First-principles data

crystal  space group  system  method  remark  result
Au2Zn2In  P4/mbm  neutral In-on-Zn antisite, 30-atom cell  DFT-PBEsol  -  density of states within about 0.4 eV of the Fermi level 0.315 states/eV per atom
triclinic ordered Cd0.8Mg0.2Se0.2Te0.8  P1  -  DFT-HSE06  -  volume 33.6 Å³/atom
tetragonal barium vanadium oxide (Ba3VO5)  I4/mcm  neutral native Ba interstitial, supercell of 36 atoms  DFT-r2SCAN  -  net spin moment of the cell 6 μB; largest spin moment on one atom 1.331 μB
orthorhombic rubidium sodium hydride (RbNa2H3)  Immm  -  N12-SX  -  theoretical band gap 4.06 eV
tetragonal Ca-Ni-Sn compound CaNi4Sn6  I-42m  -  DFT-PBEsol  -  lowest optical phonon at the zone centre (negative if imaginary) 46.98 cm⁻¹
Ca3InN3  P63/m  neutral Ca vacancy, 28-atom cell  r2SCAN+D4  -  net spin moment of the cell 2 μB; largest spin moment on one atom 0.690 μB
orthorhombic ordered PbSe0.25S0.75  Cmmm  -  DFT-r2SCAN  -  volume 27.4 Å³/atom
CaInBr3  Cmcm  (010) surface, 13.8 Å film  HLE17  -  electron affinity 3.31 eV
IrCu8  I4/mmm  (110) surface, 10.8 Å film  vdW-DF2  -  surface energy 1.27 J/m2
rhombohedral Al3Ga2N3P2  R3m  Al-site In (next to 1 N), 1 out of 12  DFT-HSE06  -  density of states within about 0.4 eV of the Fermi level 0.046 states/eV per atom
Cs2AuP  Cmcm  -  DFT (LDA)  -  energy of formation -0.52 eV/atom
NiAs-type SnCu  P63/mmc  V substituting for Sn, 1 in 16  DFT-PBEsol  -  substitution energy 1.98 eV
rhombohedral Ba-Sr-Pt-Zn compound BaSrPtZn  R3m  -  r2SCAN+SOC  doubtful: it includes the strain energy of another functional's geometry  energy of formation -0.61 eV/atom
cubic cesium lithium aluminum chloride (Cs2LiAlCl6)  Fm-3m  Al-site Cd, 1 out of 4  DFT (LDA)  doubtful: the moment doesn't fit the electron count, so bands are partly filled on this k-mesh  theoretical widest gap near the Fermi level 3.632 eV; theoretical gap between filled and empty levels 0.000 eV
AlB2-type HfB2  P6/mmm  Mn substituting for Hf, 1 in 8  OFR2  -  density of states within about 0.4 eV of the Fermi level 0.129 states/eV per atom; net spin moment of the cell 3.337 μB; largest spin moment on one atom 3.327 μB
hexagonal Sc-Ir-In compound Sc3Ir2In3  P-62m  neutral Sc vacancy defect, relative to the pure elements, supercell of 24 atoms  DFT-r2SCAN  doubtful  defect formation energy 3.94 eV